Simulation summary

compound	space group	system	theory	result
HgK<sub>4</sub>P<sub>2</sub>	R-3m	+1% biaxial strain in the (11-20) plane, other dimensions held	HSE06@PBE	calculated minimum direct band gap 1.587 eV
Ba2GaSb2	Cmc21	-	DFT-PBEsol	mean atomic volume 36.9 Å^3/atom